harmonic transition-state theory on rev-vdW-DF2 gives CCHCHC(CH)CHC* → CCHCHC(C)CHC* + H* on Rh(111) (remark: this method missed its lab check on barriers) a 200 °C forward rate constant, log10(k/s⁻¹) of 10.2, a 300 °C forward rate constant, log10(k/s⁻¹) of 10.9, a 400 °C forward rate constant, log10(k/s⁻¹) of 11.3 and a base-10 logarithm of the per-site reverse rate constant in s⁻¹ at 300 °C and unit coverages of 8.2.
harmonic transition-state theory on r2SCAN+rVV10//rev-vdW-DF2 predicts that the dissociation of adsorbed SiH3F into adsorbed SiH2F and adsorbed H on the Si-terminated (021) surface of C49-TiSi2 (indexed with a < c < b) (remark: the same calculation in rev-vdW-DF2 missed its lab check on barriers) has a 200 °C forward rate constant, log10(k/s⁻¹) of 11.6, a 300 °C forward rate constant, log10(k/s⁻¹) of 11.7, a 400 °C forward rate constant, log10(k/s⁻¹) of 11.8, a base-10 logarithm of the per-site reverse rate constant in s⁻¹ at 300 °C and unit coverages of 2.5 and a log10 of the reactive uptake coefficient per gas-surface collision at T = 300 °C of -1.0.
harmonic transition-state theory on r2SCAN+rVV10//rev-vdW-DF2 gives the reaction Al(N(CH3)2)3* + RhCl3* → Al(N(CH3)2)3Cl* + RhCl2* on Al/Rh-terminated RhAl(110) (remark: the same calculation in rev-vdW-DF2 missed its lab check on barriers; only an estimate, as no saddle converged) a log10 of the forward rate constant in s⁻¹ at 200 °C, per site at unit coverages of 7.7, a log10 of the forward rate constant in s⁻¹ at 300 °C, per site at unit coverages of 8.4, a log10 of the forward rate constant in s⁻¹ at 400 °C, per site at unit coverages of 8.8 and a base-10 logarithm of the per-site reverse rate constant in s⁻¹ at 300 °C and unit coverages of 4.0.
harmonic transition-state theory on r2SCAN+rVV10//rev-vdW-DF2 gives the fragmentation Ta(CH3)2NCl2(a) → Ta(CH3)NCl2(a) + CH3(a) on (10-11)-oriented ε-TaN with nitrogen termination (remark: the same calculation in rev-vdW-DF2 missed its lab check on barriers) a 200 °C forward rate constant, log10(k/s⁻¹) of 9.2, a 300 °C forward rate constant, log10(k/s⁻¹) of 9.9, a 400 °C forward rate constant, log10(k/s⁻¹) of 10.4 and a base-10 logarithm of the per-site reverse rate constant in s⁻¹ at 300 °C and unit coverages of -0.6.
harmonic transition-state theory on r2SCAN+rVV10//rev-vdW-DF2 predicts that the surface reaction CCHOH_ads → CHC_ads + OH_ads over Ru(0001) (remark: the same calculation in rev-vdW-DF2 missed its lab check on barriers) has a 200 °C forward rate constant, log10(k/s⁻¹) of 6.7, a 300 °C forward rate constant, log10(k/s⁻¹) of 7.8, a 400 °C forward rate constant, log10(k/s⁻¹) of 8.6 and a base-10 logarithm of the per-site reverse rate constant in s⁻¹ at 300 °C and unit coverages of 0.9.
harmonic transition-state theory on rev-vdW-DF2 gives the reaction AlH2(N(CH3)3)* → AlH2* + N(CH3)3* on Al-terminated Al3Ti(110) (remark: this method missed its lab check on barriers) a 200 °C forward rate constant, log10(k/s⁻¹) of 7.3, a 300 °C forward rate constant, log10(k/s⁻¹) of 8.4, a 400 °C forward rate constant, log10(k/s⁻¹) of 9.1 and a base-10 logarithm of the per-site reverse rate constant in s⁻¹ at 300 °C and unit coverages of 8.5.
harmonic transition-state theory on r2SCAN+rVV10//rev-vdW-DF2 gives the reaction Ti(C2H5)Br3* → TiBr3* + C2H5* on Al-terminated γ-TiAl(110) (remark: the same calculation in rev-vdW-DF2 missed its lab check on barriers; the slab's lower magnetic state isn't used) a 200 °C forward rate constant, log10(k/s⁻¹) of 6.1, a 300 °C forward rate constant, log10(k/s⁻¹) of 7.4 and a 400 °C forward rate constant, log10(k/s⁻¹) of 8.4.
harmonic transition-state theory on optB88-vdW//rev-vdW-DF2 predicts that splitting of SiH3SiHSiH3* into SiH3SiH* + SiH3* on the mixed nickel/silicon-terminated NiSi(111) surface (remark: the same calculation in rev-vdW-DF2 missed its lab check on barriers; an earlier saddle may be higher) has a 200 °C forward rate constant, log10(k/s⁻¹) of 6.6, a 300 °C forward rate constant, log10(k/s⁻¹) of 7.7, a 400 °C forward rate constant, log10(k/s⁻¹) of 8.4 and a base-10 logarithm of the per-site reverse rate constant in s⁻¹ at 300 °C and unit coverages of 3.4.